Computed values

thermal atomic layer deposition of iridium on the Ir(111) surface from Ir(Me-amd)(CO)2 and NH3, doses: 10 Pa for 2 s then 100 Pa for 10 s, with 5 s purges, Me-amd: N,N'-dimethylacetamidinate by a mean-field microkinetic model on rev-vdW-DF2 (worse than guessing on published processes) (remark: this model missed its lab check; the model has no sink for the precursor's carbon, so any that stays limits growth; unlimited, CVD-like growth from an endless supply of gas, with solid C favoured) -> net Ir atom uptake per ALD cycle at 400 °C 180 atoms/nm²